{"formula": "the aqueous cleavage of the Ga-N bond of Ga(OH)F(H2O)-NHGa(OH)2(H2O) (a cluster model of GaN) by OH⁻", "case": "3 further explicit waters, etchant at 1 mol/L, hydrolysis", "xc": "ωB97M-V/C-PCM//B3LYP-D4", "remark": "this method missed its lab check; the change with temperature is unreliable; the metal has fewer neighbors than in many solids, so may react far more easily than its film; the metal may hold too few waters; ωB97M-V's barriers on metals are below measured ones; forms with a further bridge, which can be much lower, were left out", "log10 of the Eyring rate per bond in s⁻¹ (80 °C, 1 mol/L of etchant)": 6.4}
{"formula": "wet-chemical Si-H bond oxidation by aqueous HOCl in a Si(SiH₃)₃-H cluster representing silicon", "case": "3 extra explicit waters, c(etchant) = 1 mol/L, oxidation in one step", "xc": "ωB97M-V/SMD//B3LYP-D4", "remark": "this method missed its lab check; only the oxidant's O transfer was searched, and its Cl transfer may be much faster", "log10 of the Eyring rate per bond in s⁻¹ (25 °C, 1 mol/L of etchant)": -12.1, "log10 of the second-order Eyring rate constant per bond in L mol⁻¹ s⁻¹ (25 °C, dilute limit)": -12.1}
{"formula": "aqueous cleavage of the Si-O bond of Si(OH)2-O in the ring Si(OH)2O(SiH2O) (a cluster model of strained SiO2) by two HF", "case": "associative mechanism, 3 additional explicit waters, preformed etchant complex at 1 mol/L", "xc": "PBE0-D3(BJ)/SMD//B3LYP-D4", "remark": "this method missed its lab check; the change with temperature is unreliable", "log10 of the Eyring rate per bond in s⁻¹ (80 °C, 1 mol/L of preassociated etchant)": 6.1}
{"formula": "oxidation of the Si–Ge bond in SiH(OH)₂-GeH₃ (a cluster model of SiGe) by aqueous H₂O₂ in the presence of NH₃", "case": "3 more explicit waters, c(etchant) = 1 mol/L, etchant preassembled, oxidation in multiple steps", "xc": "PBE0-D3(BJ)/SMD//B3LYP-D4", "remark": "this method missed its lab check; the change with temperature is unreliable; ωB97M-V's barriers for Ge and SiGe are far above those from measured etch rates", "log10 of the Eyring rate per bond in s⁻¹ (80 °C, 1 mol/L of preassociated etchant)": 4.9}
{"formula": "aqueous Hf–N bond cleavage by HF and H₃O⁺ in the HfF₃-NH₂ cluster model of an oxidized hafnium nitride surface", "case": "1 M pre-complexed etchant, +3 explicit H2O, new metal-ligand bond forms first", "xc": "PBE0-D3(BJ)/SMD//B3LYP-D4", "remark": "this method missed its lab check; the change with temperature is unreliable; the metal has fewer neighbors than in many solids, so may react far more easily than its film; the metal may hold too few waters; ωB97M-V's barriers on metals are below measured ones", "log10 of the Eyring rate per bond in s⁻¹ (80 °C, 1 mol/L of preassociated etchant)": 4.9}
{"formula": "hydrolytic cleavage of the aluminum–phosphorus bond of the AlP model compound Al(OH)₂(H₂O)-PH₂ by H2O in an aqueous medium", "case": "hydrolysis in pure H₂O, 3 explicit waters in addition to the reactants", "xc": "DLPNO-CCSD(T)/CBS//B3LYP-D4 plus ωB97M-V/SMD solvation", "remark": "this method missed its lab check; the change with temperature is unreliable; the metal has fewer neighbors than in many solids, so may react far more easily than its film; the metal may hold too few waters; ωB97M-V's barriers on metals are below measured ones", "log10 of the Eyring rate per bond in s⁻¹ (80 °C, in pure water)": 5.1, "log10 of the Eyring rate per bond in s⁻¹ (160 °C, in pure water)": 5.2}
{"formula": "Si-Si oxidation in SiHF₂-SiH₃ (Si cluster model) by aqueous H₂O₂ + HCl", "case": "3 more explicit waters, c(etchant) = 1 mol/L, etchant preassembled, oxidation in multiple steps", "xc": "PBE0-D3(BJ)/SMD//B3LYP-D4", "remark": "this method missed its lab check; the change with temperature is unreliable", "log10 of the Eyring rate per bond in s⁻¹ (80 °C, 1 mol/L of preassociated etchant)": 1.3}
{"formula": "Si–O bond scission in Si(OH)₃-OSiH₃, a molecular model of SiO₂, via acidic hydrolysis with H₃O⁺ in water", "case": "6 additional explicit water molecules, 1 M etchant, associative mechanism", "xc": "ωB97M-V/C-PCM//B3LYP-D4", "remark": "this method missed its lab check; the change with temperature is unreliable; probably too high, as the hydronium must stay beside the bond", "log10 of the Eyring rate per bond in s⁻¹ (80 °C, 1 mol/L of etchant)": 0.0, "log10 of the Eyring rate per bond in s⁻¹ (160 °C, 1 mol/L of etchant)": 0.5}
{"formula": "hydrolytic cleavage of the tantalum–oxygen bond of the Ta₂O₅ model compound TaO(OH)₂-OTaO(OH)₂ by H2O in an aqueous medium", "case": "no additional explicit waters, 1 M etchant, hydrolysis path", "xc": "PBE0-D3(BJ)/SMD//B3LYP-D4", "remark": "this method missed its lab check; the change with temperature is unreliable; the metal has fewer neighbors than in many solids, so may react far more easily than its film; the metal may hold too few waters; ωB97M-V's barriers on metals are below measured ones; forms with a further bridge, which can be much lower, were left out", "log10 of the Eyring rate per bond in s⁻¹ (80 °C, in pure water)": 6.2, "log10 of the Eyring rate per bond in s⁻¹ (160 °C, in pure water)": 7.1}
{"formula": "Si–O bond cleavage in Si(OH)₃-OH by F⁻ in aqueous solution", "case": "no further explicit solvent waters, etchant at 1 M, associative pathway", "xc": "PBE0-D3(BJ)/SMD//B3LYP-D4", "remark": "this method missed its lab check; the change with temperature is unreliable; with so few waters the barrier may be far off", "log10 of the Eyring rate per bond in s⁻¹ (80 °C, 1 mol/L of etchant)": 4.0}
{"formula": "Si–N bond cleavage by F⁻ in the silicon nitride cluster model SiF₃-NHSiH₃ in aqueous solution", "case": "6 additional explicit water molecules, 1 M etchant, associative mechanism", "xc": "PBE0-D3(BJ)/SMD//B3LYP-D4", "remark": "this method missed its lab check; the change with temperature is unreliable; another path, with a much lower barrier, may be taken instead; ωB97M-V's Si-N barriers are far below those from measured etch rates", "log10 of the Eyring rate per bond in s⁻¹ (80 °C, 1 mol/L of etchant)": 7.7}
{"formula": "aqueous-phase Si–H bond scission by H2O with NH₃ assistance in the Si model cluster Si(SiH₃)F₂-H", "case": "3 additional explicit water molecules, 1 M etchant, associative mechanism", "xc": "DLPNO-CCSD(T)/CBS//B3LYP-D4 plus ωB97M-V/SMD solvation", "remark": "this method missed its lab check; the change with temperature is unreliable", "log10 of the Eyring rate per bond in s⁻¹ (80 °C, 1 mol/L of etchant)": 3.6}
{"formula": "cleavage of the Ge–O bond by H₂O₂ (O–O bond retained) in water for the Ge(OH)-OGeOH cluster model of GeO", "case": "3 additional explicit water molecules, 1 M etchant, associative mechanism", "xc": "PBE0-D3(BJ)/SMD//B3LYP-D4", "remark": "this method missed its lab check; the change with temperature is unreliable", "log10 of the Eyring rate per bond in s⁻¹ (80 °C, 1 mol/L of etchant)": 6.9}
{"formula": "Si–N bond cleavage in the silicon nitride cluster model Si(OH)F₂-NHSiH₃ by two HF molecules in aqueous solution", "case": "associative mechanism, 3 additional explicit waters, preformed etchant complex at 1 mol/L", "xc": "r2SCAN-D4/SMD//B3LYP-D4", "remark": "this method missed its lab check; the change with temperature is unreliable; ωB97M-V's Si-N barriers are far below those from measured etch rates", "log10 of the Eyring rate per bond in s⁻¹ (80 °C, 1 mol/L of preassociated etchant)": 6.3}
{"formula": "the aqueous oxidation of the In-P bond of In(OH)2(H2O)-PH2 (a cluster model of InP) by H2O2", "case": "4 further explicit waters, etchant at 1 mol/L, multistep oxidation", "xc": "PBE0-D3(BJ)/SMD//B3LYP-D4", "remark": "this method missed its lab check; the change with temperature is unreliable; B3LYP-D4 and ωB97M-V disagree, so the saddle may be misplaced; the metal has fewer neighbors than in many solids, so may react far more easily than its film; the metal may hold too few waters; ωB97M-V's barriers on metals are below measured ones", "log10 of the Eyring rate per bond in s⁻¹ (80 °C, 1 mol/L of etchant)": -1.6}
{"formula": "Si–O bond cleavage by aqueous H₂F₃⁻ at Si(OH)₂-O in the Si(OH)₂O(SiH₂O) ring (a cluster model of strained SiO₂)", "case": "3 additional explicit water molecules, 1 M etchant, associative mechanism", "xc": "LC-ωPBE-D3(BJ)/SMD//B3LYP-D4", "remark": "this method missed its lab check; the change with temperature is unreliable", "log10 of the Eyring rate per bond in s⁻¹ (80 °C, 1 mol/L of etchant)": 6.7}
{"formula": "wet-chemical oxidation of the Ge-Ge bond in the germanium model cluster Ge(OH)₃-GeH₃ by aqueous H₂O₂ containing NH₃", "case": "3 more explicit waters, c(etchant) = 1 mol/L, etchant preassembled, oxidation in multiple steps", "xc": "r2SCAN-D4/SMD//B3LYP-D4", "remark": "this method missed its lab check; the change with temperature is unreliable; ωB97M-V's barriers for Ge and SiGe are far above those from measured etch rates", "log10 of the Eyring rate per bond in s⁻¹ (80 °C, 1 mol/L of preassociated etchant)": 4.2}
{"formula": "breaking of the silicon-silicon bond in Si(SiH₃)(OH)₂-SiH₃ (a molecular model of silicon) by HF under aqueous conditions", "case": "4 additional explicit water molecules, 1 M etchant, associative mechanism", "xc": "LC-ωPBE-D3(BJ)/SMD//B3LYP-D4", "remark": "this method missed its lab check; the change with temperature is unreliable", "log10 of the Eyring rate per bond in s⁻¹ (80 °C, 1 mol/L of etchant)": -2.1}
{"formula": "the aqueous cleavage of the Zn-O bond of Zn(OH)(H2O)2-OZn(OH)(H2O)2 (a cluster model of an oxide of In, Ga, Zn or Sn, such as IGZO or ITO) by Cl⁻", "case": "3 further explicit waters, etchant at 1 mol/L, a path on which the metal first binds the new group", "xc": "ωB97M-V/C-PCM//B3LYP-D4", "remark": "this method missed its lab check; the change with temperature is unreliable; the metal has fewer neighbors than in many solids, so may react far more easily than its film; the metal may hold too few waters; ωB97M-V's barriers on metals are below measured ones; forms with a further bridge, which can be much lower, were left out", "log10 of the Eyring rate per bond in s⁻¹ (80 °C, 1 mol/L of etchant)": 6.8}
{"formula": "oxidation of the Si-H bond of Si(SiH₃)F₂-H by H₂O₂ in F⁻-containing aqueous solution, Si(SiH₃)F₂-H modelling Si", "case": "3 more explicit waters, c(etchant) = 1 mol/L, etchant preassembled, oxidation in multiple steps", "xc": "ωB97M-V/C-PCM//B3LYP-D4", "remark": "this method missed its lab check; the change with temperature is unreliable", "log10 of the Eyring rate per bond in s⁻¹ (80 °C, 1 mol/L of preassociated etchant)": 1.0}
{"formula": "aqueous cleavage of the Ge-Si bond of Ge(OH)2-Si on an edge of a ten-atom cage cut from silicon and capped with H, as on a (100) face, with Si elsewhere (a cluster model of SiGe) by HF", "case": "3 additional explicit water molecules, 1 M etchant, associative mechanism", "xc": "r2SCAN-D4/SMD//B3LYP-D4", "remark": "this method missed its lab check; the change with temperature is unreliable; ωB97M-V's barriers for Ge and SiGe are far above those from measured etch rates", "log10 of the Eyring rate per bond in s⁻¹ (80 °C, 1 mol/L of etchant)": -6.6}
{"formula": "aqueous-phase scission of the silicon–oxygen bond in Si(OSiH₃)F₂-OSiH₃ (a molecular model for SiO₂) by the F⁻ ion", "case": "2 additional explicit water molecules, 1 M etchant, associative mechanism", "xc": "ωB97M-V/C-PCM//B3LYP-D4", "remark": "this method missed its lab check; the change with temperature is unreliable", "log10 of the Eyring rate per bond in s⁻¹ (80 °C, 1 mol/L of etchant)": 3.2}
{"formula": "aqueous cleavage of the Si-N bond of Si(OSi(OH)3)(OH)2-NHSiH3 (a cluster model of nitride with silica on it) by H3PO4 with H3O⁺", "case": "associative mechanism, 3 additional explicit waters, preformed etchant complex at 1 mol/L", "xc": "r2SCAN-D4/SMD//B3LYP-D4", "remark": "this method missed its lab check; the change with temperature is unreliable; ωB97M-V's Si-N barriers are far below those from measured etch rates", "log10 of the Eyring rate per bond in s⁻¹ (80 °C, 1 mol/L of preassociated etchant)": 7.9, "log10 of the Eyring rate per bond in s⁻¹ (160 °C, 1 mol/L of preassociated etchant)": 6.4}
{"formula": "Si–O bond cleavage in water of the SiON model cluster Si(NH₂)(OH)₂–OSiH₃ by HF with added H₃PO₄", "case": "associative mechanism, 3 additional explicit waters, preformed etchant complex at 1 mol/L", "xc": "LC-ωPBE-D3(BJ)/SMD//B3LYP-D4", "remark": "this method missed its lab check; the change with temperature is unreliable; probably overstates the barrier, as another protonated group would leave first", "log10 of the Eyring rate per bond in s⁻¹ (80 °C, 1 mol/L of preassociated etchant)": 3.1, "log10 of the Eyring rate per bond in s⁻¹ (160 °C, 1 mol/L of preassociated etchant)": 5.0}